Simulation summary

amorphous InGaZnO4 of low density (5.24 g/cm³), O atom (bonded to 1 In, 1 Ga and 1 Zn at 1.87 to 2.10 Å), defect-free, quenched sample 1
functional: LAK on r2SCAN geometries
remark: such values missed their lab check; a learned potential made the glass
nuclear quadrupole coupling constant C_Q of ¹⁷O: 4.49 MHz